SrCa3V4O12 (Pm) | r²SCAN+U and HSE06 (remark: signs depend on the cell's orientation) | piezoelectric strain coefficient (d11) 1.5 pC/N | piezoelectric strain coefficient (d12) 0.9 pC/N | piezoelectric strain coefficient (d13) -0.6 pC/N | piezoelectric strain coefficient (d15) 11.5 pC/N | piezoelectric strain coefficient (d24) 0.6 pC/N | piezoelectric strain coefficient (d26) 0.3 pC/N
CuAg5F8 (I-4) | r²SCAN and HSE06 (remark: signs depend on the cell's orientation) | piezoelectric strain coefficient (d14) -1.9 pC/N | piezoelectric strain coefficient (d15) -4.2 pC/N | piezoelectric strain coefficient (d31) -10.5 pC/N | piezoelectric strain coefficient (d36) -1.2 pC/N
MgSr2As2 (Cmc21) | r²SCAN+rVV10 and r²SCAN (remark: signs depend on the cell's orientation) | piezoelectric strain coefficient (d15) -0.5 pC/N | piezoelectric strain coefficient (d24) -11.9 pC/N | piezoelectric strain coefficient (d31) 0.2 pC/N | piezoelectric strain coefficient (d32) -10.2 pC/N | piezoelectric strain coefficient (d33) 12.3 pC/N
Ca2TaWN5 (Cmc21) | r2SCAN meta-GGA (remark: signs depend on the cell's orientation) | piezoelectric strain coefficient (d15) 20.1 pC/N | piezoelectric strain coefficient (d24) 9.4 pC/N | piezoelectric strain coefficient (d31) -2.6 pC/N | piezoelectric strain coefficient (d32) -22.7 pC/N | piezoelectric strain coefficient (d33) 13.6 pC/N
ordered Mg0.125Zn0.875O (Cm) | r2SCAN meta-GGA (remark: signs depend on the cell's orientation) | piezoelectric strain coefficient (d11) 12.6 pC/N | piezoelectric strain coefficient (d12) -6.2 pC/N | piezoelectric strain coefficient (d13) -6.0 pC/N | piezoelectric strain coefficient (d15) 0.0 pC/N | piezoelectric strain coefficient (d24) -0.3 pC/N | piezoelectric strain coefficient (d26) -12.3 pC/N
SrLaMnTaO6 (Pc) | r²SCAN+U and HSE06 (remark: signs depend on the cell's orientation) | piezoelectric strain coefficient (d11) -1.5 pC/N | piezoelectric strain coefficient (d12) 0.5 pC/N | piezoelectric strain coefficient (d13) 0.1 pC/N | piezoelectric strain coefficient (d15) 2.4 pC/N | piezoelectric strain coefficient (d24) -4.0 pC/N | piezoelectric strain coefficient (d26) -2.9 pC/N
Zr3Pd4Sb4 (I-42m) | r2SCAN meta-GGA (remark: signs depend on the cell's orientation) | piezoelectric strain coefficient (d14) 1.4 pC/N | piezoelectric strain coefficient (d36) 1.5 pC/N
Pt2BaS3 (P41212) | r2SCAN meta-GGA (remark: signs depend on the cell's orientation) | piezoelectric strain coefficient (d14) -0.1 pC/N
Co2NbScSb2 (Pmn21) | r2SCAN meta-GGA (remark: signs depend on the cell's orientation) | piezoelectric strain coefficient (d15) 8.9 pC/N | piezoelectric strain coefficient (d24) -6.3 pC/N | piezoelectric strain coefficient (d31) 4.1 pC/N | piezoelectric strain coefficient (d32) -3.6 pC/N | piezoelectric strain coefficient (d33) 0.3 pC/N
AlScCa2Se5 (Cmc21) | r2SCAN meta-GGA (remark: signs depend on the cell's orientation) | piezoelectric strain coefficient (d15) 9.8 pC/N | piezoelectric strain coefficient (d24) 5.3 pC/N | piezoelectric strain coefficient (d31) 2.1 pC/N | piezoelectric strain coefficient (d32) -9.8 pC/N | piezoelectric strain coefficient (d33) 21.5 pC/N
MgCdSe2 (P3m1) | r²SCAN+rVV10 and r²SCAN (remark: signs depend on the cell's orientation) | piezoelectric strain coefficient (d15) 11.5 pC/N | piezoelectric strain coefficient (d22) -0.6 pC/N | piezoelectric strain coefficient (d31) 4.5 pC/N | piezoelectric strain coefficient (d33) -8.9 pC/N
TaMnZn2O6 (P1) | r²SCAN+U and HSE06 (remark: signs depend on the cell's orientation) | piezoelectric strain coefficient (d21) -2.3 pC/N | piezoelectric strain coefficient (d22) 0.9 pC/N | piezoelectric strain coefficient (d23) 1.5 pC/N | piezoelectric strain coefficient (d24) 0.4 pC/N | piezoelectric strain coefficient (d25) -2.9 pC/N | piezoelectric strain coefficient (d26) -1.1 pC/N
yttrium molybdate (P-421m) | r2SCAN meta-GGA (remark: signs depend on the cell's orientation) | piezoelectric strain coefficient (d14) 5.4 pC/N | piezoelectric strain coefficient (d36) 0.1 pC/N
FeGe4P4 (P1) | r2SCAN meta-GGA (remark: signs depend on the cell's orientation) | piezoelectric strain coefficient (d11) 1.6 pC/N | piezoelectric strain coefficient (d12) 0.1 pC/N | piezoelectric strain coefficient (d13) -0.7 pC/N | piezoelectric strain coefficient (d14) 0.5 pC/N | piezoelectric strain coefficient (d15) 0.3 pC/N | piezoelectric strain coefficient (d16) -0.4 pC/N
CoNa2GeO4 (Pc) | r²SCAN+U and HSE06 (remark: signs depend on the cell's orientation) | piezoelectric strain coefficient (d31) -1.2 pC/N | piezoelectric strain coefficient (d32) 1.1 pC/N | piezoelectric strain coefficient (d33) 0.1 pC/N | piezoelectric strain coefficient (d35) -6.9 pC/N
ordered CuGaTe1.5S0.5 (C2) | r²SCAN+rVV10 and r²SCAN (remark: signs depend on the cell's orientation) | piezoelectric strain coefficient (d34) -0.5 pC/N | piezoelectric strain coefficient (d36) -1.1 pC/N
GaZn2CuTe4 (I-42m) | r²SCAN+rVV10 and r²SCAN (remark: signs depend on the cell's orientation) | piezoelectric strain coefficient (d14) -1.9 pC/N | piezoelectric strain coefficient (d36) -1.8 pC/N
ScFeSr2O5 (Cmc21) | r²SCAN+U and HSE06 (remark: signs depend on the cell's orientation) | piezoelectric strain coefficient (d15) 7.5 pC/N | piezoelectric strain coefficient (d24) -4.7 pC/N | piezoelectric strain coefficient (d31) 1.5 pC/N | piezoelectric strain coefficient (d32) -6.5 pC/N | piezoelectric strain coefficient (d33) 5.5 pC/N
ZnGeAsP (Cc) | r2SCAN meta-GGA (remark: signs depend on the cell's orientation) | piezoelectric strain coefficient (d31) 1.2 pC/N | piezoelectric strain coefficient (d32) -1.1 pC/N | piezoelectric strain coefficient (d33) 0.0 pC/N | piezoelectric strain coefficient (d35) -0.2 pC/N
orthorhombic arsenic anhydride | r2SCAN meta-GGA (remark: signs depend on the cell's orientation) | piezoelectric strain coefficient (d14) 1.6 pC/N | piezoelectric strain coefficient (d25) -0.5 pC/N | piezoelectric strain coefficient (d36) 0.7 pC/N
MgGaAlTe4 (I-4) | r²SCAN+rVV10 and r²SCAN (remark: signs depend on the cell's orientation) | piezoelectric strain coefficient (d14) 3.2 pC/N | piezoelectric strain coefficient (d15) -0.2 pC/N | piezoelectric strain coefficient (d31) -0.3 pC/N | piezoelectric strain coefficient (d36) 5.7 pC/N
VSnInF6 (P1) | r²SCAN+U+rVV10 and HSE06 (remark: signs depend on the cell's orientation) | piezoelectric strain coefficient (d11) 17.0 pC/N | piezoelectric strain coefficient (d12) 3.6 pC/N | piezoelectric strain coefficient (d13) -2.2 pC/N | piezoelectric strain coefficient (d14) -11.9 pC/N | piezoelectric strain coefficient (d15) -1.4 pC/N | piezoelectric strain coefficient (d16) -1.7 pC/N
ZnCu2GeSe2S2 (Pmn21) | r2SCAN meta-GGA (remark: signs depend on the cell's orientation) | piezoelectric strain coefficient (d15) 0.7 pC/N | piezoelectric strain coefficient (d24) 0.0 pC/N | piezoelectric strain coefficient (d31) 0.7 pC/N | piezoelectric strain coefficient (d32) 0.8 pC/N | piezoelectric strain coefficient (d33) -0.5 pC/N
MgCaBaSb2 (Cmc21) | r²SCAN+rVV10 and r²SCAN (remark: signs depend on the cell's orientation) | piezoelectric strain coefficient (d15) 3.0 pC/N | piezoelectric strain coefficient (d24) 11.4 pC/N | piezoelectric strain coefficient (d31) -3.3 pC/N | piezoelectric strain coefficient (d32) 8.4 pC/N | piezoelectric strain coefficient (d33) -4.8 pC/N